Calculated properties

Within transition-state theory on HSE06-D3(BJ)//r2SCAN+rVV10, the reaction O-H* + SiMe3(NEt2) → O-SiMe3* + HNEt2 (SiMe3(NEt2) = (diethylamino)trimethylsilane) on methylated amorphous SiO2 (a model of SiOCH), with 2.8 Si-CH3 and 1.4 OH per nm² (1.45 nm² cell, gas at 10 Pa) (remark: r2SCAN+rVV10 missed its lab check on sticking probabilities; one patch of a glass that a learned potential made; the slab may have a lower form) is found to have a log₁₀ of the net reaction rate per surface site (s⁻¹) at 150 °C, side reactions ignored of 0.0, a log₁₀ of the net reaction rate per surface site (s⁻¹) at 250 °C, side reactions ignored of -0.6, a log₁₀ of the net reaction rate per surface site (s⁻¹) at 350 °C, side reactions ignored of -1.0 and a log₁₀ of the net reaction rate per surface site (s⁻¹) at 450 °C, side reactions ignored of -1.3. An O atom (bonded to 2 In and 1 Ga; 3.11 Å from the defect) at an O vacancy (charge 0; the missing O was bonded to 2 In and 2 Zn; nearest metals In at 1.5 Å, Zn at 2.3 Å, In at 2.3 Å, Zn at 3.3 Å and Ga at 3.4 Å) in a-InGaZnO4 (low density, 5.24 g/cc) was studied in r²SCAN (remark: not checked against measurements; a learned potential made the glass; with the core hole its sign may differ), where its initial-state chemical shift of the O 1s binding energy from its mean in the defect-free film equals 0.38 eV and its initial-state O 1s core-level binding energy shift relative to the same atom in the defect-free structure equals 0.10 eV. Within transition-state theory on rev-vdW-DF2//r2SCAN+rVV10, the reaction C3H9Si* + H2O → C3H10OSi + H* at a full inhibitor layer of (dimethylamino)trimethylsilane (bound by SiMe3(NMe2) + H* → SiC3H9* + C2H7N; 2.5 per nm²) on amorphous HfO2 with 6.7 OH per nm² (1.19 nm² cell, gas at 10 Pa) (remark: r2SCAN+rVV10 missed its lab check on layers' densities and losses; a higher saddle may lie on the way; one patch of a glass that a learned potential made; with estimated vibrations) is found to have a log₁₀ of the net reaction rate per surface site (s⁻¹) at 150 °C, side reactions ignored of -9.5, a log₁₀ of the net reaction rate per surface site (s⁻¹) at 250 °C, side reactions ignored of -7.6, a log₁₀ of the net reaction rate per surface site (s⁻¹) at 350 °C, side reactions ignored of -6.3 and a log₁₀ of the net reaction rate per surface site (s⁻¹) at 450 °C, side reactions ignored of -5.4. wurtzite GaN with In on 8.33% of the cation sites (stress-free, one quasi-random Ga44In4N48 cell) was studied in GGA-PBEsol (remark: the same calculation in HSE06 missed its lab check), where its calculated energy gap (counting any defect levels) equals 1.60 eV. An N atom (bonded to 3 C, and to Mo of the surface) of intact adsorbed NEt3 on clean Mo(110) (surface coverage 0.89 nm⁻²) was studied in PBEsol ΔSCF on r2SCAN+rVV10 geometries (remark: not checked against measurements), where its core-level N 1s binding-energy shift (relative to N bonded to 3 C in gaseous NEt3, after adding the adsorbate-free surface's work function) equals 0.58 eV. Within RPBE, hcp Ru(0001) on both sides of 12.3 Si atoms per nm² (bottom-to-top order, close-packed directions parallel) (remark: the same calculation in r2SCAN missed its lab check; an idealized interface; the parted faces rebuild; a lower structure may exist) is found to have a separation energy per unit area at the weakest plane of 3.41 J/m2.